Simulation summary

gas-phase dissociative ionization e⁻ + triazole → C2H2N3 (SMILES C1=NC=N[N]1) + H⁺ + 2 e⁻, parent molecule: 1,2,4-triazole
functional: CCSD(T)//ωB97X-D3(BJ)
thermodynamic energy threshold E_thr at 0 K: 18.22 eV

a-SiO₂ with an OH site density of 4.1 sites/nm², reaction O-H* + SiH3(NSi2H6) → O-SiH3* + disilazane, in-plane cell area 1.45 nm²
functional: r2SCAN+rVV10
remark: one patch of a glass that a learned potential made; the slab has a lower form
interatomic distance across the newly formed Si–O bond in the relaxed product: 1.66 angstrom
interatomic distance across the newly formed H–O bond in the relaxed product: 0.97 angstrom